Simulation summary

monoclinic La$_{2}$MgPtSe$_{5}$ [P2$_{1}$/c, monoclinic] by r²SCAN+rVV10 → ΔE$_{f}$ -1.7 eV/atom
cubic Cr$_{3}$Pt [Pm$\bar{3}$n, cubic] by DFT (r2SCAN) → B$_{0}$ 122 GPa
tetragonal Ti$_{4}$Mn$_{2}$InSn [P$\bar{4}$m2, tetragonal], (112) slab by DFT (r2SCAN) → work function φ 4.4 eV
NiSb3O6 [P-1] by r²SCAN+U+rVV10 → calculated E$_{g}$ 2.3 eV
monoclinic Cu$_{2}$MnTiO$_{6}$ [P2/m, monoclinic] by r²SCAN+U (remark: the magnetic order is undecided) → maximum local magnetic moment 2.64 Bohr magnetons, spontaneous magnetization 0.11 T, lowest energy among non-FM spin configurations, referenced to FM -41 meV per magnetic atom
trigonal Mg$_{3}$Si$_{4}$(BF$_{4}$)$_{6}$F$_{16}$ [P$\bar{3}$, trigonal], gap: G0W0, wavelength: 150, thickness: 500 by DFT (r2SCAN) → calculated Kane energy parameter of the lowest vertical band-to-band transition 0.01 eV
Ta2CuB2 [P2/c] by DFT (r2SCAN) → atomic volume 11 Å^3/atom
cubic Re$_{3}$N$_{4}$ [I$\bar{4}$3d, cubic] by DFT (r2SCAN) → atomic volume 13 Å^3/atom
orthorhombic Ca$_{3}$IrO$_{5}$ [Pnnm, orthorhombic] by r²SCAN+rVV10 → atomic volume 12 Å^3/atom
monoclinic PdInF$_{5}$ [C2/c, monoclinic] by DFT (r2SCAN) → ΔE$_{f}$ -2.1 eV/atom
orthorhombic BaIn$_{2}$BiSb [Pnma, orthorhombic], (101) slab by r²SCAN+rVV10 → ionization energy 3.8 eV
rhombohedral GaSbPo$_{2}$ [R$\bar{3}$m, rhombohedral], (01$\bar{1}$2) slab by r²SCAN+D4 → surface energy 0.4 J/m^2
Ba3RhNb4O15 [P4/mbm], (100) surface by DFT (r2SCAN) → surface energy 1.0 J/m^2
orthorhombic MgTaSbO$_{6}$ [Cmmm, orthorhombic] by r²SCAN+rVV10 → atomic volume 11 Å^3/atom
orthorhombic YMo$_{4}$N$_{5}$ [Pbcm, orthorhombic], non-spin-polarized by DFT (r2SCAN) → atomic volume 12 Å^3/atom
tetragonal BaSr$_{2}$Tc$_{3}$O$_{9}$ [I4/mmm, tetragonal] by HSEsol → maximum local magnetic moment 1.53 Bohr magnetons, spontaneous magnetization 0.00 T, lowest energy among non-FM spin configurations, referenced to FM -450 meV per magnetic atom
triclinic Cr$_{2}$SnBi$_{4}$ [P$\bar{1}$, triclinic] by r²SCAN+rVV10 → calculated E$_{g}$ 0.0 eV
cubic MnF$_{2}$ (manganese(II) fluoride) [Fd$\bar{3}$m, cubic] by r²SCAN+U → ΔE$_{f}$ -2.7 eV/atom [experiment: MnF2 (P42/mnm): formation enthalpy -189 kcal/mol (single crystal, 298 K)]
triclinic YNb$_{3}$C$_{3}$ [P1, triclinic] by DFT (r2SCAN) → atomic volume 14 Å^3/atom
orthorhombic RhPdSn [Pnma, orthorhombic] by DFT (r2SCAN) → atomic volume 16 Å^3/atom
Ba4CoFeN4 [P21/m] by DFT (r2SCAN) → atomic volume 23 Å^3/atom
orthorhombic Mn(SH)Br [Pmn2$_{1}$, orthorhombic] by r²SCAN+rVV10 → atomic volume 19 Å^3/atom
monoclinic BiGeNbSe$_{6}$ [C2/c, monoclinic] by r²SCAN+rVV10 → magnetization M 0.0 Bohr magnetons per atom
tetragonal Al$_{9}$P [P4/mmm, tetragonal] by DFT (r2SCAN) → crystallographic density D$_{x}$ 2.86 g cm⁻³, ΔE vs. competing phases 245 meV/atom, E$_{coh}$ per atom 3.48 eV/atom, total DOS at the Fermi energy 0.34 per eV per atom
orthorhombic ZnW$_{2}$O$_{6}$ [Pmn2$_{1}$, orthorhombic] by r²SCAN+U → crystallographic density D$_{x}$ 8.41 g cm⁻³, ΔE vs. competing phases 115 meV/atom
orthorhombic YWO$_{4}$ [Cmmm, orthorhombic] by r²SCAN+U → magnetization M 0.0 Bohr magnetons per atom
orthorhombic CuSiO$_{3}$ (copper metasilicate) [Pmma, orthorhombic] by r²SCAN+U → maximum local magnetic moment 0.74 Bohr magnetons, spontaneous magnetization 0.00 T, lowest energy among non-FM spin configurations, referenced to FM -1.6 meV per magnetic atom
tetragonal Au$_{4}$Si [I$\bar{4}$2m, tetragonal], non-spin-polarized by DFT (r2SCAN) → ΔE$_{f}$ 0.0 eV/atom
triclinic CoIrO$_{3}$ [P$\bar{1}$, triclinic] by r²SCAN+U → maximum local magnetic moment 2.53 Bohr magnetons, spontaneous magnetization 0.00 T, lowest energy among non-FM spin configurations, referenced to FM -14 meV per magnetic atom
monoclinic Fe$_{5}$O$_{8}$ [C2/m, monoclinic] by r²SCAN+U → B$_{0}$ 162 GPa
orthorhombic Cu$_{4}$ZnO$_{3}$ [Pmmm, orthorhombic] by DFT (r2SCAN) → maximum local magnetic moment 0.63 Bohr magnetons, spontaneous magnetization 0.00 T, magnitude of the spin polarization at the Fermi level 0.00 %, lowest energy among non-FM spin configurations, referenced to FM -26 meV per magnetic atom
Mn9Ir4Pd7 [P4mm] by DFT (r2SCAN) → maximum local magnetic moment 4.20 Bohr magnetons, spontaneous magnetization 0.17 T, magnitude of the spin polarization at the Fermi level 7 %, lowest energy among non-FM spin configurations, referenced to FM -164 meV per magnetic atom